DFT results

Crystal, Symmetry, Theory, Remark, Energy of formation [eV/atom]
BaCdC2O6, R-3m, PBEsol+D3(BJ), -, -1.88
L12 Ir3Ta, Pm-3m, GGA-PBE, -, -0.68
Th2GaH4, I4/mcm, MACE-MPA-0 (machine-learned potential), -, -0.58
ordered ZnS0.5Se0.25Te0.25, P3m1, r²SCAN, doubtful: it includes the strain energy of another functional's geometry, -0.80